Computed values

According to hybrid DFT (HSE06), an isolated Ti adatom on a freestanding 2H-phase WSe2 monolayer biaxially stretched by 4% (remark: depends on the cell's size; the carrier is lower when delocalised; the same atoms are lower as another defect; such values missed their lab check) has a transition level above valence band (0/-1) of 1.86 eV, a transition level below conduction band (0/-1) of -0.37 eV and a transition level relative to the vacuum level (0/-1) of -3.73 eV.
According to LDA on r2SCAN+rVV10 geometries, a free-standing (010) film of 6 cation layers cut from polar orthorhombic (Pca21) HfO2 (polar axis c, with 1 × (O replaced by NH) on each face per 26 Å² cell) (remark: not checked against measurements; the bare film is only metastable) has an energy change from the bare film (per O replaced by NH, taking up NH3 and giving off H2O, negative if favorable) of 1.302 eV.
According to rev-vdW-DF2//r2SCAN+rVV10, O/Ag(111) with 3.5 O atoms nm⁻² adsorbed on the originally clean surface (0.86 nm² cell) (remark: r2SCAN+rVV10 missed its lab check on level shifts) has a work function of 5.84 eV and a change in work function from the unmodified surface of 1.10 eV.
At the PBEsol ΔSCF on r2SCAN+rVV10 geometries level, a C atom (bonded to N and 5 Ta of the surface) of reacted CF (split into C (on N and Ta) and F (on Ta)) on TaN(100) (cubic, clean, distorted) (coverage 0.65 per nm²) (remark: not checked against measurements; the thin slab distorts; the surface is metastable, as it has a lower form; the slab is probably too thin, so it may be 0.4 eV off; other products may be lower) shows a core-level C 1s binding-energy shift (relative to C bonded to 4 H in gaseous CH4, after adding the adsorbate-free surface's work function) of -2.96 eV.
At the hybrid DFT (HSE06) level, a substitutional Fe impurity at the Si site in 3C-SiC (F-43m) (3C polytype, charge +2, spin 1, about Td symmetry, nucleus: Si with 4 C at 1.87 to 1.92 Å, 3.11 Å from the atom with the most spin, mean of 12 alike) (remark: may be spin-contaminated) shows a net spin on the atom (in its Voronoi cell) of 0.011 electrons, a net s spin on the atom (in its PAW sphere) of 0.003 electrons, a net p spin on the atom (in its PAW sphere) of 0.007 electrons and a net d spin on the atom (in its PAW sphere) of -0.002 electrons.
At the hybrid DFT (HSE06) level, Si on La's site next to Sr on La's site in hexagonal La2O3 (P-3m1) (in its lowest form at each charge) (remark: not checked against measurements) shows a lowest principal value of the elastic dipole (positive if it expands the crystal) (charge -2, Fermi level at the valence band top) of 3.4 eV, a middle principal value of the elastic dipole (positive if it expands the crystal) (charge -2, Fermi level at the valence band top) of 7.0 eV and a highest principal value of the elastic dipole (positive if it expands the crystal) (charge -2, Fermi level at the valence band top) of 13.1 eV.
At the r2SCAN+rVV10 level, S-substituted polar orthorhombic Hf0.5Zr0.5O2 (Pca2_1) with S on 1.56% of the anion sites (stress-free, one quasi-random Hf16Zr16O63S cell) (remark: not checked against measurements) shows a mean optical permittivity of 5.00.
According to CCSD(T) with measured sublimation enthalpies, the reaction PtF6(g) + 3 H2(g) → Pt(s) + 6 HF(g) has a reaction enthalpy at 298 K of -11.53 eV.
At the r2SCAN ΔSCF on r2SCAN+rVV10 geometries level, a Ru atom (bonded to 5 C, and to 2 Cu of the surface) of intact adsorbed tricarbonyl(1,3-cyclohexadiene)ruthenium on bare Cu(111) (coverage 1.14 per nm²) (remark: its lab check passed, but had no case like this; partly dissociated, with a bond stretched by over 18%; its calibration, in a metal, may not carry over; at best metastable, as a reacted form is lower; less sure for a transition metal in a compound) shows a core-level Ru 3d5/2 binding energy (from the Fermi level, calibrated to one measured line) of 280.33 eV.
According to HSE06 on r2SCAN geometries, an In atom (bonded to 4 O and 1 H; to 5 O without the defect; 1.95 Å from the defect) at interstitial H (charge -1; as H on metal; nearest metals Ga at 1.8 Å, In at 2.0 Å, In at 2.7 Å, Ga at 3.2 Å and In at 3.4 Å) in amorphous oxide of In and Ga in the atomic ratio 1:2 (remark: such values missed their lab check, which had only other elements; a learned potential made the glass; usually not the lowest form at this charge) has a quadrupole coupling C_Q of ¹¹⁵In of 145 MHz.
According to rev-vdW-DF2, the Ir adatom on B/Ir(111) at a precoverage of 23.3 B per nm² (1.03 nm² cell) (remark: the search may have missed a lower arrangement of the layer) has a net Bader charge on the adsorbate of -0.13 e, a work function change on adsorption of -0.10 eV and a highest harmonic wavenumber of the adsorbate of 163 cm-1.
According to r2SCAN+rVV10, Ru at the coincidence interface between Ir(111) and bilayer graphene (one solute atom per 0.83 nm², matched at 13:16 surface cells, rotated by 13.9°, graphene strained by -0.5% and -0.5%) (remark: the same calculation in r2SCAN missed its lab check; an idealized interface, with no sites tried inside the graphene) has a Rice-Wang change in the work of separation per solute atom (negative if embrittling) (solute on the Ir fracture surface) of 0.00 eV and a change in the work of separation per area (solute on the Ir fracture surface) of 0.00 J/m².
According to r2SCAN molecular dynamics, the recoil ejection of F from the surface of Mo(110), with half a layer of O in threefold hollows (2×1), then modified (added F: 7.2 per nm²) (kick along the outward normal to the F atom, which has 3 F-Mo bonds to the surface and lies 0.02 Å below the highest atom, 1.12 nm² cell at 0 K, one trajectory after a recoil of 5.287 eV) has a gain in potential energy (at 7.6 fs) of 1.02 eV, a gain in potential energy (at 16.56 fs) of 2.46 eV, a gain in potential energy (at 25.85 fs) of 3.37 eV, a gain in potential energy (at 39.94 fs) of 3.95 eV and a gain in potential energy (at 56.84 fs) of 4.20 eV.
At the rev-vdW-DF2 level, subsurface interstitial H under the Mo/Si-terminated tetragonal MoSi2(110) surface (the most weakly bound atom of an adsorbed layer of 9.3 H atoms/nm² (5 per cell), with the others left on the surface, most stable site 2.15 to 4.3 Å deep) shows a largest displacement of a host atom (in the cell, from all its H atoms together) of 0.22 Å and a strain energy of the host lattice (in the cell, from all its H atoms together) of 0.41 eV.
At the optB88-vdW//rev-vdW-DF2 level, Al(C2H5)2(EtCp) adsorbed on Al/Ru-terminated RuAl(110) (remark: the same calculation in rev-vdW-DF2 missed its lab check on binding energies; an adsorbate's ring lies on the surface, and has nearly left its metal) shows a harmonic free energy of adsorption at 10 Pa (200 °C) of -1.46 eV, a harmonic free energy of adsorption at 10 Pa (300 °C) of -1.10 eV and a harmonic free energy of adsorption at 10 Pa (400 °C) of -0.74 eV.
At the DFT (r2SCAN) level, interstitial N in wurtzite AlN (P63mc) (net spin 0 μB at charge +3 and 1 μB at charge +2) (remark: one charge would lose its carrier to a band; such energies were too low in their lab check) shows a vertical emission energy if radiative (electron capture at charge +3) of 3.87 eV and a vertical photoionization energy (hole release from charge +3) of 1.03 eV.
According to HSE06 (relaxed in HSE06), Cl interstitial in amorphous In2O3 (at a site where it rests at charge -1 as a chloride ion, with Cl bonded to In at 2.48 Å, In at 2.82 Å, Fermi level at the conduction band minimum, against ½Cl2) (remark: a learned potential made the glass; not checked against measurements; one site in one model) has a formation energy (charge -1) of -1.15 eV.
At the transition-state theory on r2SCAN+rVV10 with PBEsol's prefactor level, a single Sn adatom at an A step (with a square microfacet) of Hf(0001) (remark: this method missed its lab check on barriers; the slab's magnetism may be an artefact) shows a rate per path of hopping on the terrace (25 °C) of 5.5e+08 s⁻¹, a rate per path of hopping on the terrace (100 °C) of 2.8e+09 s⁻¹, a rate per path of hopping on the terrace (250 °C) of 1.7e+10 s⁻¹ and a rate per path of hopping on the terrace (400 °C) of 4.8e+10 s⁻¹.
At the LAK on r2SCAN geometries level, a Zn atom (bonded to 4 O at 1.90 to 2.03 Å) (the 2nd highest in coupling of 4 such) in amorphous oxide of In and Zn in the atomic ratio 1:3 (defect-free, quenched sample 5) (remark: such values missed their lab check; a learned potential made the glass) shows a quadrupole coupling C_Q of ⁶⁷Zn of -19.1 MHz.
At the binary-encounter-Bethe (BEB) theory on G0W0 levels//ωB97X-D3(BJ) level, gaseous GeH3(iBu) (name: isobutylgermane) (remark: not checked against measurements) shows a total electron-impact ionization cross section at 100 eV of 15.8 Å², a total electron-impact ionization cross section at 200 eV of 12.1 Å², a total electron-impact ionization cross section at 500 eV of 6.95 Å² and a total electron-impact ionization cross section at 1000 eV of 4.16 Å².
According to r2SCAN ΔSCF, an In atom (with a share of the trapped electrons; neighbours O at 2.06, 2.18 and 2.19 Å; nearest metal In at 2.74 Å; 4.54 Å from the defect) at interstitial H (charge -1; as a hydroxyl; nearest metals Zn at 2.4 Å, Zn at 2.5 Å, Ga at 2.5 Å, In at 2.8 Å and Ga at 3.0 Å) in amorphous phase of In-Ga-Zn-O with 2:1:3 cation stoichiometry (remark: not checked against measurements; a learned potential made the glass; metals trap two of the electrons, and in HSE06 such forms are almost never as stable as charge +1; includes a lasting rearrangement of the glass; without the cell's charged background, about 0.2 eV higher per unit of positive charge) has a core-level In 3d binding-energy shift (relative to its element's mean in the defect-free film) of -0.06 eV.
According to ωB97M-V/SMD//B3LYP-D4, breaking of the Si–O bond (Si(OH)2-O in ring Si(OH)2O(SiH2O)3, cluster model of SiO2) by HF in aqueous solution (3 further explicit waters, etchant at 1 mol/L, associative path) (remark: this method missed its lab check) has a gas-phase electronic part of the Gibbs energy barrier at 25 °C of 25.8 kJ/mol, a continuum solvation part of the Gibbs energy barrier at 25 °C of -34.5 kJ/mol, a zero-point part of the Gibbs energy barrier at 25 °C of 7.3 kJ/mol and a thermal enthalpy part of the Gibbs energy barrier at 25 °C of -1.8 kJ/mol.
According to LAK on r2SCAN geometries, an O atom (bonded to 3 In and 1 Zn; 3.64 Å from the defect) at an O vacancy holding two H (charge 0; as two H on metals; the missing O was bonded to 4 In; nearest metals In at 2.1 Å, In at 2.3 Å, In at 2.4 Å, In at 2.8 Å and Zn at 3.7 Å) in amorphous oxide of In and Zn in the atomic ratio 2:1 (remark: such values missed their lab check; a learned potential made the glass) has a quadrupole coupling C_Q of ¹⁷O of 1.23 MHz.
According to PBEsol on r2SCAN geometries, an Co atom dissolved interstitially in amorphous Y2Si2O7 (charge +2, mean over cells) (remark: not checked against measurements; a learned potential made the glass; a lower path may be missing) has a barrier to migrate 10 Å from its lowest site of 2.42 eV.